formula  space group  case  functional  rms displacement of Cs along one axis at 298 K from a machine-learned potential [Å]
CsPaSe3  Pm-3m, no. 221  element: Cs  PET-MAD, harmonic (on a structure that the potential relaxed and DFT didn't)  0.127